Computed values

compound, symmetry, theory, remark, electron band mass [m₀]
Ag2SiS3, Cmc21, PBEsol+U, -, 0.20
trigonal HfBaP2O8, "P-3m1, trigonal", DFT (PBEsol), -, 0.68
Na2H2Cl3F, Pm, HLE17, -, 0.56
rhombohedral GeHfO3, "R3m, rhombohedral", r2SCAN meta-GGA, -, 0.65
tetragonal Hf2Lu2O5Se2, "I4/mmm, tetragonal", vdW-DF-C09, -, 0.61
tetragonal Li2KCsSe2, "P4mm, tetragonal", r2SCAN meta-GGA, -, 0.32
orthorhombic Zn2Mg2Na4SbAs3, "Fmm2, orthorhombic", AM05, -, 0.03
triclinic In2MgSe2Te2, "P1, triclinic", r2SCAN meta-GGA, -, 0.18
LaPbO2Cl, I4mm, DFT (PBEsol), -, 0.49
rhombohedral BiSrBaI, "R3m, rhombohedral", DFT (PBEsol), -, 0.40
vacancy-ordered double perovskite cesium hexabromozirconate, -, r2SCAN+rVV10, doubtful, 1.62
monoclinic Bi2ZrSrO8, "C2/m, monoclinic", r2SCAN+D3(BJ)-ATM, -, 0.27